First-principles data

RhZr2As [Amm2] by r²SCAN -> intensity reflection coefficient at 450 nm 54 %, intensity reflection coefficient at 550 nm 54 %, intensity reflection coefficient at 633 nm 53 %, intensity reflection coefficient at 650 nm 54 %
In2LaGe [P4mm] by r²SCAN -> intensity reflection coefficient at 450 nm 57 %, intensity reflection coefficient at 550 nm 55 %, intensity reflection coefficient at 633 nm 57 %, intensity reflection coefficient at 650 nm 57 %
Al2Cu9La [I4_1/amd] by r²SCAN -> intensity reflection coefficient at 450 nm 54 %, intensity reflection coefficient at 550 nm 58 %, intensity reflection coefficient at 633 nm 72 %, intensity reflection coefficient at 650 nm 74 %
Cu2RhGa [F-43m] by r²SCAN -> intensity reflection coefficient at 450 nm 48 %, intensity reflection coefficient at 550 nm 56 %, intensity reflection coefficient at 633 nm 62 %, intensity reflection coefficient at 650 nm 63 %
La2ScIr4Ga3 [P-4m2] by r²SCAN -> intensity reflection coefficient at 450 nm 51 %, intensity reflection coefficient at 550 nm 50 %, intensity reflection coefficient at 633 nm 49 %, intensity reflection coefficient at 650 nm 50 %
C15 Rh2Lu by r²SCAN -> intensity reflection coefficient at 450 nm 59 %, intensity reflection coefficient at 550 nm 61 %, intensity reflection coefficient at 633 nm 68 %, intensity reflection coefficient at 650 nm 69 %
PtVHf2 [P4/mmm] by r²SCAN -> intensity reflection coefficient at 450 nm 45 %, intensity reflection coefficient at 550 nm 53 %, intensity reflection coefficient at 633 nm 53 %, intensity reflection coefficient at 650 nm 54 %
V2Rh3Ir3 [Amm2] by r²SCAN -> intensity reflection coefficient at 450 nm 71 %, intensity reflection coefficient at 550 nm 70 %, intensity reflection coefficient at 633 nm 68 %, intensity reflection coefficient at 650 nm 68 %
Lu2Ni2In [Cmmm] by r²SCAN -> intensity reflection coefficient at 450 nm 50 %, intensity reflection coefficient at 550 nm 53 %, intensity reflection coefficient at 633 nm 58 %, intensity reflection coefficient at 650 nm 59 %
Sc4CoAl3 [P4/mmm] by r²SCAN -> intensity reflection coefficient at 450 nm 52 %, intensity reflection coefficient at 550 nm 55 %, intensity reflection coefficient at 633 nm 53 %, intensity reflection coefficient at 650 nm 54 %
TaPd5 [Cmmm] by r²SCAN -> intensity reflection coefficient at 450 nm 63 %, intensity reflection coefficient at 550 nm 59 %, intensity reflection coefficient at 633 nm 62 %, intensity reflection coefficient at 650 nm 62 %
In2Mg2Ba [P4/mmm] by r²SCAN -> intensity reflection coefficient at 450 nm 49 %, intensity reflection coefficient at 550 nm 61 %, intensity reflection coefficient at 633 nm 70 %, intensity reflection coefficient at 650 nm 70 %